{"compound": "(0001)-oriented CaO₈P₂Sr₂ surface", "space_group": "R3̄m, no. 166", "method": "r2SCAN meta-GGA", "surface energy [J/m^2]": 0.63}